Within r2SCAN meta-GGA, cubic ZrAgAu4 (space group F-43m) (remark: without LO-TO splitting) is found to have a highest zone-center phonon frequency of 248 cm-1. hexagonal ordered In0.5Ga0.5S0.5Se0.5 (space group P63mc) (shear strain of +0.75% between the [1-100] and [0001] directions) was studied in rVV10 (remark: without LO-TO splitting), where its highest zone-center phonon frequency equals 286 cm-1. Within AM05, hexagonal Ti2ZnN (space group P63/mmc) (remark: without LO-TO splitting) is found to have a highest zone-center phonon frequency of 642 cm-1. Within GGA-PBEsol, hexagonal AlCo3Ge2 (space group P6/mmm) (remark: without LO-TO splitting) is found to have a highest zone-center phonon frequency of 350 cm-1.